r²SCAN+rVV10 predicts that tetrakis(dimethylamido)hafnium adsorbed on a full inhibitor layer of pivalic acid (bound by tBuCOOH → C5H9O2* + ½ H2; 3.4 per nm²), less one molecule per cell, on bare Cu(111) (1.48 nm² cell) (remark: the inhibitors move aside, over an unknown barrier) has a shortest hafnium–copper distance, from the molecule to the surface of 2.87 angstrom, a height of the precursor Hf atom above the topmost heavy atom of the undisturbed layer of -2.2 angstrom and a net Bader charge on the adsorbed molecule of 0.24 e.